{"compound": "orthorhombic YTiNO2", "space_group": "I2_12_12_1, no. 24", "method": "PBEsol", "remark": "without LO-TO splitting", "highest Γ-point phonon frequency [cm⁻¹]": 869}
{"compound": "LuFeC2", "space_group": "P4/nmm", "method": "PBEsol+SOC", "magnitude of the largest atomic orbital magnetic moment [μB]": 0.044}
{"compound": "tetragonal Sc5FeTe4", "space_group": "I4/m, no. 87", "system": "at 0.5 GPa", "method": "BEEF-vdW", "magnetic moment per atom [μB per atom]": 0.10}
{"compound": "tetragonal MoCo4Al5", "space_group": "P4/mmm, no. 123", "method": "PET-OMat-S (machine-learned potential)", "lowest optical phonon frequency at Γ (imaginary shown as negative) [cm⁻¹]": 95.27}